{"compound": "*CHCHCHCO + *O → *CCHCHCO + *OH on Ru(0001)", "method": "rev-vdW-DF2", "TS C···H distance (bond cleavage) [angstrom]": 1.48, "H···O distance in the TS geometry (bond making) [angstrom]": 1.30, "imaginary frequency of the transition state (magnitude, rigid slab) [1/cm]": 1622, "net QTAIM charge on the adsorbate in the transition state [e]": -1.67, "E_ZPE(TS) − E_ZPE(IS) [eV]": -0.13}
{"compound": "the reaction CHCHCHCHCHCO* + O* → CCHCHCHCHCO* + OH* on Rh(111)", "method": "rev-vdW-DF2", "TS C···H distance (bond cleavage) [angstrom]": 1.43, "H···O distance in the TS geometry (bond making) [angstrom]": 1.28, "imaginary frequency of the transition state (magnitude, rigid slab) [1/cm]": 1720, "net QTAIM charge on the adsorbate in the transition state [e]": -1.29, "E_ZPE(TS) − E_ZPE(IS) [eV]": -0.15}
{"compound": "the reaction Mo(CH2CHCH2)Cp(CO)2* + O* → Mo(CH2CCH2)Cp(CO)2* + OH* on Mo(111)", "method": "rev-vdW-DF2", "TS C···H distance (bond cleavage) [angstrom]": 1.37, "H···O distance in the TS geometry (bond making) [angstrom]": 1.30, "imaginary frequency of the transition state (magnitude, rigid slab) [1/cm]": 1302, "net QTAIM charge on the adsorbate in the transition state [e]": -3.00, "E_ZPE(TS) − E_ZPE(IS) [eV]": -0.07}